compound & system & method & remark & dissociation energy at 0 K [eV] \\
\hline
the gas-phase dissociation BH2F → BHF + H & - & PBE0-D3(BJ)//ωB97X-D3(BJ) & not checked against measurements & 4.27 \\
reaction TaF₅(PH₃)(g) → TaF₄(PH₃)(g) + F(g) & - & r²SCAN-D4//ωB97X-D3(BJ) & not checked against measurements & 6.27 \\
gas-phase dissociation MoMeF → MoMe + F & - & ωB97M-V//ωB97X-D3(BJ) & not checked against measurements & 5.23 \\
gas-phase dissociation GaMe(iPr) → GaMe + iPr & - & r²SCAN-D4//ωB97X-D3(BJ) & not checked against measurements & 1.01 \\
reaction SiHF₂Cl(g) → SiF₂Cl(g) + H(g) & - & CCSD(T)//ωB97X-D3(BJ) & not checked against measurements & 4.17 \\
gas-phase dissociation AlMe2(SMe) → AlMe2 + SMe & - & r²SCAN-D4//ωB97X-D3(BJ) & not checked against measurements & 3.78 \\
gas-phase dissociation SiCl(OMe) → Si(OMe) + Cl & - & ωB97M-V//ωB97X-D3(BJ) & not checked against measurements & 4.75 \\
gas-phase bond cleavage of CHF=CF giving CHFC + F & parent molecule: 1,2-difluorovinyl radical & PBE0-D3(BJ)//ωB97X-D3(BJ) & not checked against measurements & 4.63 \\
reaction SiF₃(NiPr₂)(g) → SiF₂(NiPr₂)(g) + F(g) & - & PBE0-D3(BJ)//ωB97X-D3(BJ) & not checked against measurements & 6.73 \\
gas-phase dissociation ZrCpF2 → ZrF2 + Cp & - & r²SCAN-D4//ωB97X-D3(BJ) & not checked against measurements; a ground state's spin is unsure & 4.47 \\
the gas-phase dissociation SiCl(NMe2)3 → SiCl(NMe2)2 + NMe2 & - & ωB97M-V//ωB97X-D3(BJ) & not checked against measurements & 4.29 \\
gas-phase dissociation InMe(NCO) → InMe + NCO & - & B2GP-PLYP-D3(BJ)//ωB97X-D3(BJ) & not checked against measurements & 2.69 \\